Calculated properties

## the reaction Al(CH3CH(CH2)CH3)2(Me-amd)* → Al(CH3CH(CH2)CH3)2* + Me-amd* on Al/Cu-terminated η2-CuAl(001) (axes b < c < a), Me-amd: N,N'-dimethylacetamidinate
optB88-vdW//rev-vdW-DF2 results
remark: this method puts whole depositions too far uphill
reaction energy E_rxn, non-interacting separate adsorbates: -0.15 eV

## AlN(10-10) with each topmost Al capped by one OH and each topmost N by one H, etch step *Al + *NH2 + HCl(g) → *Al-Cl + NH3(g) (HCl turning NH2 into NH3; once the site has reacted with 1 HCl), 0.93 nm² cell
RPBE//r2SCAN+rVV10 results
remark: not checked against measurements; includes the relief of any strain from the step before; other bonds change too; the surface is metastable, as it has a lower form
ΔE_rxn with reactants and products at infinite separation: 0.03 eV
energy of reaction from infinitely separated reactants to surface-bound products prior to desorption: 0.18 eV

## the reaction Zr(N(CH3)2)3(Cp)* → Zr(N(CH3)2)2(Cp)* + N(CH3)2* on Al-terminated D023-ZrAl3(110)
rev-vdW-DF2 results
remark: this method puts whole depositions too far uphill
reaction energy E_rxn, non-interacting separate adsorbates: -2.13 eV

## reaction of adsorbed Mo(OH)Cl4 with adsorbed H to form adsorbed MoCl4 and adsorbed H2O on the Si-terminated (110) facet of Mo5Si3
rev-vdW-DF2 results
remark: this method puts whole depositions too far uphill; a bond is so stretched that an adsorbate may be little more than its pieces
reaction energy E_rxn, non-interacting separate adsorbates: 0.62 eV

## otherwise H-covered InN(0001), reaction Ga(C2H5)3(g) + NH2* → NH(Ga(C2H5)2)* + C2H6(g) (exchange with a surface group; the two bonds swap partners) at a surface In atom, H on three top atoms in four, a neighbouring In bears H, 1.30 nm² cell
r2SCAN+rVV10 results
remark: not checked against measurements; the surface rearranged as it relaxed
energy of the separated products relative to the separated reactants: -1.04 eV
E_rxn with the gaseous product still adsorbed, relative to the separated reactants: -1.53 eV
ΔE_des of the gaseous product: 0.49 eV

## Si0.5Ge0.5(100)(2×1) with two Cl per dimer (one on each atom), etch step (*Si)SiCl3 → *SiCl + SiCl2(g) (SiCl2 leaving; once the site has reacted with 2 HCl), at the Si that starts bonded to Cl at 2.04, Cl at 2.04, Cl at 2.04 and Si at 2.38 Å, whose 2.04 Å bond breaks, whose 2.38 Å bond breaks, 1.22 nm² cell
HSE06-D3(BJ)//r2SCAN+rVV10 results
remark: not checked against measurements; includes the strain of a crowded layer; may include the relief of strain in an etched pit; one random arrangement of the alloy
energy change to the adsorbed products prior to desorption: 1.24 eV

## low-cristobalite SiO2(101) carrying 4.9 single (Q³) SiOH groups per 100 Å², reaction O-GaEt2* + O → O-GaEt(CH2CH2)* + OH (hydrogen abstraction by a radical; following O-H* + GaEt3 → O-GaEt2* + C2H6; the grafted Ga is bonded to one O and one OH of the surface), 1.63 nm² cell
HSE06-D3(BJ)//r2SCAN+rVV10 results
remark: not checked against measurements
reaction energy with reactants and products at infinite separation: -0.26 eV

## *N2H4 → *NH2NH + *H on NH*-precovered Mo(321), 12.6 NH* nm⁻², 1.11 nm² cell
optB88-vdW//rev-vdW-DF2 results
remark: not checked against measurements
reaction energy E_rxn, non-interacting separate adsorbates: -1.15 eV

## reaction CN* → C* + N* on Si-terminated HfSi(210) (axes b < c < a)
RPBE//rev-vdW-DF2 results
remark: not checked against measurements; the surface itself rearranges
reaction energy E_rxn, non-interacting separate adsorbates: -0.07 eV

## the reaction Ir(C2H4)* → Ir* + C2H4* on Ir(111) precovered with 5.8 N per nm², 1.03 nm² cell
RPBE//rev-vdW-DF2 results
remark: this method puts whole depositions too far uphill
reaction energy E_rxn, non-interacting separate adsorbates: 1.04 eV

## reaction NiCp2* → Ni(Cp)* + (Cp)* on Al-terminated Ni2Al3(10-11)
optB88-vdW//rev-vdW-DF2 results
remark: this method puts whole depositions too far uphill
reaction energy E_rxn, non-interacting separate adsorbates: -3.19 eV

## amorphous Si2N2O with 1.7 NH2, 3.4 OH and 3.4 NH per nm², etch step (*NH)2(*O)Si(OH) + HCl(g) → (*NH)2SiCl(OH) + *OH (HCl breaking the Si-O back bond), at the Si that starts bonded to O at 1.62, O at 1.66, N at 1.70 and N at 1.73 Å, whose 1.66 Å bond breaks, 1.18 nm² cell
rev-vdW-DF2//r2SCAN+rVV10 results
remark: not checked against measurements; one patch of a glass that a learned potential made; one site of one small amorphous model; the surface is metastable, as it has a lower form
energy change on forming the product from the separated reactants at the most favourable site identified: -0.32 eV

## α-Al2O3(0001), hydroxylated, 15.3 bridging OH groups/nm², reaction O-H* + (O)2HfCl2* → (O)3HfCl* + HCl (later ligand exchange; following O-H* + HfCl4 → O-HfCl3* + HCl and then O-H* + O-HfCl3* → (O)2HfCl2* + HCl; the grafted Hf is bonded to two O and one OH of the surface), 1.37 nm² cell
ωB97M-V//r2SCAN+rVV10 results
remark: not checked against measurements
ΔEr at the best site identified, products at infinite separation: 1.59 eV

## reaction SiCl* + H* → HCl* + Si* on Ni-terminated δ-Ni2Si(100) (axes b < a < c) precovered with 15.3 Si per nm², 1.05 nm² cell
r2SCAN+rVV10//rev-vdW-DF2 results
remark: not checked against measurements; the surface itself rearranges
reaction energy E_rxn, non-interacting separate adsorbates: 1.17 eV

## glassy La2O3, reaction La-O + H2O → La-OH + H-O of one molecule with one La-O bond, at one 2.35 Å bond picked as typical, with the attacked La bonded to 6 O, and the leaving O to 4 La at angles of 92°, 100° and 159° to the bond
r2SCAN+rVV10 results
remark: this method missed its lab check on reaction energies; a learned potential made the glass; other bonds change too; the search is unsure in glasses with a metal; the molecule splits at another bond first; the attacked bond doesn't fully break
energy of the product minus that of the free molecule plus the empty glass: -1.75 eV

## bare wurtzite ZnO(10-10), reaction H2 → H* + H* (dissociative adsorption), 1.34 nm² cell
RPBE//r2SCAN+rVV10 results
remark: not checked against measurements; a product with both H on O may be much lower
reaction energy relative to the separated reactants: -0.22 eV

## reaction Hf(NH3)Cp2Cl2* → Hf(NH2)Cp2Cl2* + H* on Hf/N-terminated HfN(100)
rev-vdW-DF2 results
remark: this method puts whole depositions too far uphill; an adsorbate's ring lies on the surface, and has nearly left its metal
reaction energy E_rxn, non-interacting separate adsorbates: -2.16 eV

## reaction Pt(CH3)2(Cp)* → Pt(CH3)2* + (Cp)* on Pt(111)
rev-vdW-DF2 results
remark: this method puts whole depositions too far uphill; an adsorbate's ring lies on the surface, and has nearly left its metal
reaction energy E_rxn, non-interacting separate adsorbates: -0.40 eV

## reaction Al(iPr-amd)I* → AlI* + iPr-amd* on Al/Cu-terminated θ-CuAl2(101), iPr-amd: N,N'-diisopropylacetamidinate
RPBE//rev-vdW-DF2 results
remark: this method puts whole depositions too far uphill
reaction energy E_rxn, non-interacting separate adsorbates: 0.25 eV

## clean (0001) surface of Ti, reaction CoCp(CO)2 → Co(C5H5)(CO)* + CO* (dissociative adsorption), 1.19 nm² cell
RPBE//r2SCAN+rVV10 results
remark: not checked against measurements; its electronic state is in doubt; r2SCAN+rVV10's magnetism here may be an artefact
reaction energy relative to the separated reactants: -4.35 eV
best-site reaction energy, separated reactants to product (best of the sites found): -5.00 eV

## SiH2Cl2* → SiHCl2* + H* step on Si-terminated CoSi2(111) at a PF3 precoverage of 1.8 nm⁻², 1.12 nm² cell
optB88-vdW//rev-vdW-DF2 results
remark: not checked against measurements
reaction energy E_rxn, non-interacting separate adsorbates: -0.67 eV

## otherwise adsorbate-free GaAs(110) surface, reaction CH3* + H* → CH4(g) (recombinative desorption) at two bonded surface atoms (Al-CH3 and As-H), 1.35 nm² cell
HSE06-D3(BJ)//r2SCAN+rVV10 results
remark: not checked against measurements
overall reaction energy, products separated: 0.18 eV
ΔEr to the adsorbed product state, prior to desorption: -0.07 eV
ΔE_des of the gaseous product: 0.25 eV

## mono-H-terminated Ge(100)-(2×1) (one H bonded to each dimer atom), etch step I(g) → I (on its neighbour Ge), with the surface's Ge-Ge (the named bond) parted, and Ge-H formed (the first reaction of I• near the Ge-Ge dimer bond of (*Ge)2(*GeH)GeI), 1.28 nm² cell
HSE06-D3(BJ)//r2SCAN+rVV10 results
remark: not checked against measurements; its electronic state is in doubt; without the halogen atom's spin-orbit coupling
reaction energy from the separated reactants to the product: -1.21 eV

## glassy ZrSiO4, reaction Si-O + H2 → Si-H + H-O of one molecule with one Si-O bond, at one 1.64 Å bond picked as typical, with the attacked Si bonded to 4 O, and the leaving O to 2 Si at an angle of 120° to the bond
PBE0-D3(BJ) on r2SCAN+rVV10 geometries results
remark: the same calculation in r2SCAN+rVV10 missed its lab check on reaction energies; a learned potential made the glass; other bonds change too; the search is unsure in glasses with a metal
energy of the product minus that of the free molecule plus the empty glass: 1.50 eV